Formula, Case, Method, Remark, Result
an isolated pair of neutral Kr and Pb atoms, "lowest electronic state found, the interaction energy over the bare nuclei's repulsion", scalar-relativistic r2SCAN, "not checked against measurements; lacks spin-orbit coupling, which matters here", screening function φ(3 Å) -1.86e-06; screening function φ(3.25 Å) -6.55e-06
Mo + Xe system (two neutral atoms in free space), "interaction energy as a fraction of the bare internuclear repulsion, lowest state identified", scalar-relativistic r2SCAN, not checked against measurements, screening function φ(0.8 Å) 0.0159; screening function φ(0.9 Å) 0.0115; screening function φ(1 Å) 0.00849; screening function φ(1.1 Å) 0.00630; screening function φ(1.2 Å) 0.00466; screening function φ(1.3 Å) 0.00349
Br + Cd system (two neutral atoms in free space), "interaction energy as a fraction of the bare internuclear repulsion, lowest state identified", scalar-relativistic r2SCAN, not checked against measurements, screening function φ(2.2 Å) -0.000122; screening function φ(2.4 Å) -0.000183
He + Hg system (two neutral atoms in free space), "interaction energy as a fraction of the bare internuclear repulsion, lowest state identified", scalar-relativistic r2SCAN, not checked against measurements, screening function φ(0.8 Å) 0.0208; screening function φ(0.9 Å) 0.0152; screening function φ(1 Å) 0.0111; screening function φ(1.1 Å) 0.00824; screening function φ(1.2 Å) 0.00616; screening function φ(1.3 Å) 0.00465